First-principles data

## Ti2GeSi3 (C2), (100) surface, 6.3 Å film
PBE results
electron work function: 4.03 eV

## TiCoGe2Si2 (R3m), neutral Si vacancy (10-fold site), 24-atom cell
PBE results
average DOS within approximately ±0.4 eV of the Fermi level: 0.452 states/eV per atom

## SnMn3, (0001)-oriented film, ≈8-Å-thick layer
PBE+D2 results
magnetization M: 1.63 μ_B/atom

## ZrHf2CN2 (P3m1, trigonal), point defect N_i^0, supercell of 24 atoms
PBE results
average DOS within approximately ±0.4 eV of the Fermi level: 0.223 states/eV per atom

## ordered In0.5Ga0.5S0.5Se0.5 (P3m1, trigonal)
HSE06@PBE results
calculated E_g (direct): 1.227 eV

## C (carbon), point defect P_C in a sheet, 1-in-32 replacement
PBEsol results
CBM depth below vacuum: 4.30 eV

## Ge2BiSbS5 (R3m, rhombohedral), point defect Sb_Bi^0, 36-atom supercell, elemental reference states
rev-vdW-DF2 results
E_f: 0.15 eV

## TiSiO4 (Cmmm), (010) surface, 9.5 Å film
PBEsol results
average nearest-neighbor distance: 1.826 Å
separation of the film's two opposite outermost atomic planes: 8.660 Å
minimum nearest-neighbour distance: 1.720 Å

## Cu3Au-type InLa3 (111), thickness t = 11.7 Å
r2SCAN results
E_surf: 0.78 J/m^2

## VTaTi2Si4 (Pmm2, orthorhombic), point defect v_Ta^0, 32-atom supercell, elemental reference states
r2SCAN results
E_f: 1.63 eV

## InPt4La (I-4m2, tetragonal), point defect V_In^0, in-plane strain: +1% biaxial, plane: (001), cell size: 24 atoms, μ_i = μ_i(pure element)
PBE results
remark: doubtful: it includes the strain energy of another functional's geometry
E_f: 0.50 eV

## Sc2InN3 (Immm), (010) surface, 9.2 Å film
PBEsol results
remark: doubtful: it includes the strain energy of another functional's geometry
E_surf: 1.13 J/m^2

## Sn2GeSeTe2 (010) (P2_1/m, monoclinic), thickness t = 8.7 Å
PW91 results
CBM depth below vacuum: 3.84 eV

## KNaTe (Pnma), (001) surface, 18.7 Å film
HSE06@PBE results
calculated E_g (direct): 2.514 eV

## ordered In0.5GaAl0.5O3 (R3, rhombohedral)
PBE results
ρ: 5.961 g/cm3
average nearest-neighbor distance: 1.956 Å
cell length a: 5.132 Å
cell parameter along the c axis: 13.82 Å
mean separation ⟨d⟩ between indium and its 6 closest neighbors: 2.198 Å
mean separation ⟨d⟩ between gallium and its 6 closest neighbors: 2.050 Å

## Hg2PBr (R3m, rhombohedral)
PW91 results
remark: doubtful: it includes the strain energy of another functional's geometry
heat of formation: -0.13 eV atom⁻¹